Crystal & Space group & System & Method & Result \\
\hline
HfZrTi2S8 & Cmm2 & -1% (001) biaxial strain & MACE-MPA-0 (machine-learned potential) & strain energy Es 1.820 meV/atom; average in-plane stress (tensile positive) -1.383 GPa \\
TaNbO4 & P21/c & -1.5% uniaxial deformation along [100] & SevenNet-0 (machine-learned potential) & strain energy Es 0.959 meV/atom; uniaxial stress (+ tensile, − compressive) -1.606 GPa \\
WMoO6 & - & 2D sheet, +0.8% equibiaxial in-plane strain & DFT-PBE & strain energy Es 1.007 meV/atom; avg. in-plane σ2D (tension > 0) 1.427 N/m \\
hexagonal ZnTe & P63mc & +1% (0001) biaxial strain, out-of-plane dimension fixed & PBE+D3(BJ) & strain energy Es 2.082 meV/atom; average in-plane stress (tensile positive) 1.157 GPa \\
La2WO6 & P212121 & uniaxially strained by +2% along [010], zero transverse strain & SevenNet-0 (machine-learned potential) & strain energy Es 2.944 meV/atom; uniaxial stress (+ tensile, − compressive) 3.061 GPa \\
In2CoNiBi2 & R3m & +0.75% uniaxial deformation along [0001] & PET-OMat-S (machine-learned potential) & strain energy Es 0.148 meV/atom; uniaxial stress (+ tensile, − compressive) 0.290 GPa \\
ZrNb2N3 & Immm & -2% (001) biaxial strain & PET-MAD-S 1.6 (machine-learned potential) & strain energy Es 11.53 meV/atom; average in-plane stress (tensile positive) -8.537 GPa \\
Fe3Co2Ni & P4/mmm & +5.4% shear strain between [100] and [001] & EAM (force field) & strain energy Es 12.54 meV/atom; τ 6.513 GPa \\
Sr2InSbN4 & C2/m & -0.75% (001) biaxial strain & DFT-PBE & strain energy Es 1.211 meV/atom; average in-plane stress (tensile positive) -1.651 GPa \\
rhombohedral AgBiSe2 & R-3m & -0.8% biaxial strain in the (10-10) plane & PET-OMat-S (machine-learned potential) & strain energy Es 0.751 meV/atom; average in-plane stress (tensile positive) -0.596 GPa \\
SnGe2SiO8 & C2/m & -0.5% (001) biaxial strain & rigid-ion Morse (force field) & strain energy Es 0.750 meV/atom; average in-plane stress (tensile positive) -2.482 GPa \\
InGaAl2O6 & R3 & -2% (10-10) biaxial strain & MACE-MPA-0 (machine-learned potential) & strain energy Es 8.831 meV/atom; average in-plane stress (tensile positive) -7.216 GPa \\